crystal  space group  functional  average volume per atom [Å³ per atom]
orthorhombic yttrium orthocobaltite  -  PBE+U  10.5
ReS4Ta  No. 187  rev-vdW-DF2  18.5